Simulation summary

compound; case; method; remark; result
oxygen vacancy in amorphous indium–gallium oxide (In:Ga atomic ratio 3:1); 180-atom supercell, sample 4; HISS + transition-state theory with r2SCAN prefactors; "a learned potential made the glass; not checked against measurements; corrected for the glass's own relaxation; a lower path may be missing"; log₁₀ Dq (cm² s⁻¹), q = +2, at 100 °C -19.5
H_i defect in amorphous In-W oxide, cation ratio In:W = 5:1; 165-atom supercell, sample 1; HSE06 (relaxed in HSE06) + transition-state theory with r2SCAN prefactors; "a learned potential made the glass; the activation energy is too high, to judge by measurements on In-Ga-Zn oxides"; "log₁₀(D / cm² s⁻¹) at 100 °C for EF = E_CBM, including trapping at q = -1 -19.0; log₁₀(D / cm² s⁻¹) at 200 °C for EF = E_CBM, including trapping at q = -1 -15.3; log₁₀(D / cm² s⁻¹) at 300 °C for EF = E_CBM, including trapping at q = -1 -12.8; log₁₀(D / cm² s⁻¹) at 400 °C for EF = E_CBM, including trapping at q = -1 -11.1"